| formula | space group | theory | result |
|---|---|---|---|
| trigonal KPdInCl6 | P312 | HSE06 | calculated E_gap 2.7 eV |
| LaSc7 | Fm-3m | r2SCAN | ΔH_f 0.1 eV atom⁻¹ |
| tetragonal LaMgSn2 | P4/mmm | r2SCAN | energy width ΔE of the hyperbolic window 0.00 eV; average interband dielectric loss factor ε″ over the 800–2500 nm band 34 |
| SrCa2Fe6As6 | C2/m | r2SCAN | magnetic moment per atom 0.0 μB per atom |
| orthorhombic LaYAlSi | Amm2 | r2SCAN | interband imaginary permittivity ε″ at 3 eV 15; interband imaginary permittivity ε″ at 5 eV 8.3 |
| orthorhombic NaBaRh4P4 | Cmmm | r2SCAN | interband imaginary permittivity ε″ at 0.5 eV 26; interband imaginary permittivity ε″ at 0.75 eV 24; interband imaginary permittivity ε″ at 1 eV 21; interband imaginary permittivity ε″ at 1.25 eV 16; interband imaginary permittivity ε″ at 1.5 eV 12; interband imaginary permittivity ε″ at 2 eV 9.1 |
| monoclinic Bi2NiInO6 | Pc | HSE06 | maximum absolute local magnetic moment on Ni (atomic-sphere integration) 1.71 Bohr magnetons; maximum absolute local magnetic moment on O (atomic-sphere integration) 0.22 Bohr magnetons |
| SrWMnP2 | I-4m2 | r2SCAN | interband imaginary permittivity ε″ at 0.5 eV 22; interband imaginary permittivity ε″ at 0.75 eV 22; interband imaginary permittivity ε″ at 1 eV 25; interband imaginary permittivity ε″ at 1.25 eV 12; interband imaginary permittivity ε″ at 1.5 eV 11; interband imaginary permittivity ε″ at 2 eV 13 |
| hexagonal Mg3Ag3AuZn2 | P-62m | r2SCAN | calculated electronic band gap E_g with SOC included 0.00 eV |
| tetragonal KNaGdNbO5 | P4/nmm | r2SCAN + spin-orbit coupling | spin part of the magnetisation 0.62 T |
| monoclinic CaPu2Cl8 | C2/m | HSE06 | calculated E_gap 3.5 eV |
| LaRhAl | Pbcm | r2SCAN | g(E_F) 0.48 per eV per atom |
| Y3Al | Immm | r2SCAN | lightness (L*) 78; CIELAB a* -1; b* coordinate in CIELAB colour space -1; C*_ab 1 |
| rhombohedral CeYSeS | R3m | r2SCAN | volume magnetization μ_0M 0.14 T; electron spin polarisation at ε_F 20 % |
| hexagonal ErAgSi | P-62m | r2SCAN | Ag–Si nearest-neighbor distance 2.66 Å; Er–Si nearest-neighbor distance 2.91 Å |
| Ti6IrPd | Pm-3 | r2SCAN | distance between nearest titanium atoms 2.49 Å; Ti–Ir nearest-neighbor distance 2.81 Å; Ti–Pd nearest-neighbor distance 2.82 Å |
| monoclinic Ba2AgZn2 | C2/m | r2SCAN | Ba 5p orbital occupancy per atom 6.0; DOS-weighted average of E − E_F over occupied Ba 5p states -14.23 eV; Ag 4d orbital occupancy per atom 9.9; DOS-weighted average of E − E_F over occupied Ag 4d states -5.06 eV; Zn 3d orbital occupancy per atom 10; DOS-weighted average of E − E_F over occupied Zn 3d states -7.44 eV |
| SnSeS | P63mc | r2SCAN+rVV10 | electron effective mass m_n* (density of states) 0.82 m_e; N_c at 300 K 1.9e+19 cm⁻³; energy of the next conduction band above the lowest one 0.33 eV; hole effective mass 1.5 m_e; hole density-of-states effective mass 5.8 m_e; effective density of states in the valence band at 300 K 3.5e+20 cm⁻³ |
| tetragonal Ca2Ir4ZnP3 | P-4m2 | r2SCAN | V/N 16 Å³/atom |
| orthorhombic Ni3Cu | Cmmm | r2SCAN | volume-normalised absorption cross-section of a small spherical particle in water over 400–700 nm 17 μm²/μm³; volume-normalised absorption cross-section of a small spherical particle in water over 700–1350 nm 3.6 μm²/μm³ |
| BiGaTe | Pm | HSE06 | calculated smallest direct gap 1.40 eV; calculated electronic band gap E_g with SOC included 0.60 eV; calculated minimum direct band gap with spin-orbit coupling 0.77 eV |
| BaMg5Al2 | Immm | r2SCAN | N_5d(E_F) of Ba in states/(eV·Ba atom) 0.67; N_3p(E_F) of Al in states/(eV·Al atom) 0.64 |
| monoclinic Ti3C2 | C2/m | r2SCAN | lightness (L*) 72; CIELAB a* 2; b* coordinate in CIELAB colour space 3; C*_ab 3 |
| monoclinic KNpF5 | C2/c | r2SCAN+U | magnetic moment per atom 0.0 μB per atom |